compound & space group & system & theory & result \\
\hline
orthorhombic Ru3CuPtNi7 & Pmmm, #47 & on the lattice of Fe3CuPtNi7 & DFT (PBEsol) & average nearest-neighbor distance 2.464 angstrom; mean bond length between the Ru site and its 12 nearest neighbours 2.509 angstrom \\
trigonal Mg3Cu2Zn2P4 & P-3m1, #164 & - & WC & calculated VBM–CBM gap 0.00 eV \\